Simulation summary

crystal; symmetry; system; method; remark; E_surf [J/m²]
elpasolite Rb2NaScF6; -; (100) face; r2SCAN; -; 0.5
ordered Hf0.8Ti0.2C; I4/m, no. 87; (001) face; r2SCAN; -; 1.8
Gd3Ni8Sn4; P6_3mc, no. 186; (11-20) face; r2SCAN; -; 1.4
Mn5Ni8Sn3; R-3m; (11-20) surface; r2SCAN; -; 1.4
CaPtGe2; Immm, no. 71; (100) face; r2SCAN; -; 1.0
Zr3Cr2Ga6; Pmmn, no. 59; (011) face; PBEsol; -; 1.8
Pr2Mo4O15; P-1, no. 2; (100) face; r2SCAN; perhaps lowered by a distortion; 0.4
monoclinic AgSbS2; C2/c, no. 15; (102) face; r2SCAN+rVV10; -; 0.4
Y4Al4O11; P1, no. 1; (1-12) face; r2SCAN; -; 1.5
Ba2SrO3; Immm, no. 71; (105) face; r2SCAN; -; 0.5
ScCu2; I4/mmm; (211) surface; r2SCAN; -; 1.7
Sr-åkermanite (Sr2MgSi2O7); -; (001) face; r2SCAN; -; 1.2
KSbB2O6; Cc; (11-2) surface; r2SCAN; -; 0.9
AgCdAlTe3; Cm, no. 8; (010) face; r2SCAN+rVV10; -; 0.4
ordered Sn0.5Ge0.5O2; Cmmm, no. 65; (110) face; r2SCAN; -; 1.3
Ca2FeAlO5; Ima2; (010) surface; r2SCAN; -; 1.3